crystal	system	functional	surface energy γ [J/m2]	observed
β-tin elemental silicon	(0 0 1) slab, 22.4 Å thick film	DFT (PBEsol)	1.17	Si (Fd-3m): surface energy = 1.24 J/m²